At the r2SCAN level, tetragonal ordered PtTa0.75Nb0.25 (No. 139) shows a lowest Γ-point phonon frequency excluding acoustic modes (imaginary reported as negative) of 73.25 cm^-1.
At the r2SCAN level, orthorhombic SrPdH4 (No. 71) shows a lowest Γ-point phonon frequency excluding acoustic modes (imaginary reported as negative) of 106.9 cm^-1, an average ε∞ of 4.928 and a long-wavelength index of refraction (isotropic average) of 2.220.
According to HSE06, γ-TiCu (P4/nmm) (+1.5% shear strain between [100] and [001]) has a lowest Γ-point phonon frequency excluding acoustic modes (imaginary reported as negative) of 180.5 cm^-1.
At the PBEsol level, Ba2NiHg (R3m) shows a lowest Γ-point phonon frequency excluding acoustic modes (imaginary reported as negative) of 45.06 cm^-1.
At the SevenNet-l3i5 (machine-learned potential) level, NaLa2RuO6 (C2/m) (remark: not the ground state) shows a lowest Γ-point phonon frequency excluding acoustic modes (imaginary reported as negative) of 79.70 cm^-1.
At the PBEsol level, tetragonal lanthanum copper oxysulfide (No. 129) shows a lowest Γ-point phonon frequency excluding acoustic modes (imaginary reported as negative) of 69.67 cm^-1.
According to r2SCAN, monoclinic Cu2CdSiSSe3 (No. 8) (under uniaxial strain of +1.6% in the [100] direction, other dimensions fixed) has a lowest Γ-point phonon frequency excluding acoustic modes (imaginary reported as negative) of 50.49 cm^-1.
According to PBEsol, orthorhombic TiRhPt (No. 44) has a lowest Γ-point phonon frequency excluding acoustic modes (imaginary reported as negative) of 67.60 cm^-1.
According to MACE-MPA-0 (machine-learned potential), rhombohedral MgAl2HfO6 (No. 146) has a lowest Γ-point phonon frequency excluding acoustic modes (imaginary reported as negative) of 182.9 cm^-1.
At the PET-MAD-S 1.6 (machine-learned potential) level, orthorhombic ordered Hg0.6Zn0.4Se (No. 44) shows a lowest Γ-point phonon frequency excluding acoustic modes (imaginary reported as negative) of 21.21 cm^-1, an orientation-averaged phonon thermal conductivity at 300 K of 0.660 W/m·K and an isotropic average of the lattice thermal conductivity tensor at 300 K in the absence of isotopic disorder of 0.663 W/m·K.
According to r2SCAN, tetragonal Co2Cu2Al (No. 139) (remark: doubtful: it relaxed to a cell whose proportions differ from the given one's by over 8%) has a lowest Γ-point phonon frequency excluding acoustic modes (imaginary reported as negative) of 152.2 cm^-1.
At the PET-MAD-S 1.6 (machine-learned potential) level, tetragonal cupric oxide (No. 131) (under biaxial strain of +1.5% in the (100) plane) shows a lowest Γ-point phonon frequency excluding acoustic modes (imaginary reported as negative) of 169.5 cm^-1.
According to HSE06, tetragonal LuZrZnCd (No. 139) has a lowest Γ-point phonon frequency excluding acoustic modes (imaginary reported as negative) of 78.98 cm^-1.
According to r2SCAN, tetragonal BaCoCuP2 (No. 119) has a lowest Γ-point phonon frequency excluding acoustic modes (imaginary reported as negative) of 89.02 cm^-1.
At the PBEsol level, orthorhombic TiV2TaSi4 (No. 25) shows a lowest Γ-point phonon frequency excluding acoustic modes (imaginary reported as negative) of 129.5 cm^-1, a λ of 0.394 and an electron MFP at 300 K of 6.895 nm.
According to rVV10, Ta2MoVS8 (Pmm2) has a lowest Γ-point phonon frequency excluding acoustic modes (imaginary reported as negative) of 21.87 cm^-1.
At the PBEsol level, orthorhombic CuMg3Zn2 (No. 38) shows a lowest Γ-point phonon frequency excluding acoustic modes (imaginary reported as negative) of 68.47 cm^-1.
At the PET-OMAD-S (machine-learned potential) level, monoclinic Li6YLuP4 (No. 12) shows a lowest Γ-point phonon frequency excluding acoustic modes (imaginary reported as negative) of 94.33 cm^-1.
According to PBEsol, calcium ferrite-type strontium indate (under biaxial strain of +0.8% in the (001) plane) has a lowest Γ-point phonon frequency excluding acoustic modes (imaginary reported as negative) of 66.87 cm^-1, an average ε∞ of 4.709 and a long-wavelength index of refraction (isotropic average) of 2.170.
At the HSEsol level, tetragonal Sc3ZnAl2 (No. 123) (under biaxial strain of +3% in the (110) plane) shows a lowest Γ-point phonon frequency excluding acoustic modes (imaginary reported as negative) of 114.5 cm^-1.
According to r2SCAN, tetragonal Zr6Ti4CuAg (No. 139) has a lowest Γ-point phonon frequency excluding acoustic modes (imaginary reported as negative) of 75.90 cm^-1.
According to PBEsol, orthorhombic ordered Mg0.5Zn0.5Te (No. 26) (+2.4% biaxial strain parallel to (100), zero out-of-plane strain) has a lowest Γ-point phonon frequency excluding acoustic modes (imaginary reported as negative) of 39.38 cm^-1, an average ε∞ of 7.091 and a long-wavelength index of refraction (isotropic average) of 2.663.
According to r2SCAN, tetragonal LaNi2Ge2 (No. 139) has a lowest Γ-point phonon frequency excluding acoustic modes (imaginary reported as negative) of 22.07 cm^-1.
According to HSE12s+SOC, L10 VPt (under biaxial strain of +2% in the (001) plane) has a lowest Γ-point phonon frequency excluding acoustic modes (imaginary reported as negative) of 173.3 cm^-1.
At the PBEsol level, cubic RbLiSeO4 (No. 216) shows a lowest Γ-point phonon frequency excluding acoustic modes (imaginary reported as negative) of -110.4 cm^-1, an average ε∞ of 2.303, a long-wavelength index of refraction (isotropic average) of 1.518 and a birefringence Δn (ne − no) of 0.000.
At the HSE06 level, hexagonal Mg2Y (No. 191) shows a lowest Γ-point phonon frequency excluding acoustic modes (imaginary reported as negative) of 120.8 cm^-1.
At the PET-MAD-S 1.6 (machine-learned potential) level, AuGaSe2 (I-42d) (on the lattice of AgGaSe2) shows a lowest Γ-point phonon frequency excluding acoustic modes (imaginary reported as negative) of -35.06 cm^-1.
At the SevenNet-l3i5 (machine-learned potential) level, In2GaAl2N5 (I-4m2) shows a lowest Γ-point phonon frequency excluding acoustic modes (imaginary reported as negative) of 88.38 cm^-1.
According to SOGGA, Heusler YPd2Sn (P = 7.5 GPa) has a lowest Γ-point phonon frequency excluding acoustic modes (imaginary reported as negative) of 88.60 cm^-1.
At the r2SCAN level, C54 titanium digermanide (No. 70) shows a lowest Γ-point phonon frequency excluding acoustic modes (imaginary reported as negative) of 98.98 cm^-1.
At the r2SCAN level, tetragonal silicon disulfide (under biaxial strain of -0.8% in the (001) plane) shows a lowest Γ-point phonon frequency excluding acoustic modes (imaginary reported as negative) of 126.3 cm^-1, an orientation-averaged phonon thermal conductivity at 300 K of 15.01 W/m·K, a κ_lat ⊥ c at 300 K of 13.38 W/m·K, a κL along the c axis at 300 K of 18.27 W/m·K and an isotropic average of the lattice thermal conductivity tensor at 300 K in the absence of isotopic disorder of 15.29 W/m·K.
According to PET-OMat-S+D3(BJ) (machine-learned potential), trigonal SrGaSb (No. 156) has a lowest Γ-point phonon frequency excluding acoustic modes (imaginary reported as negative) of 117.5 cm^-1.